Simulation summary

crystal; symmetry; method; mean net atomic charge of Ca from Bader analysis [e]; mean net atomic charge of Au from Bader analysis [e]; mean net atomic charge of S from Bader analysis [e]
CaAu2S2; I41/amd; r2SCAN; 1.57; 0.08; -0.86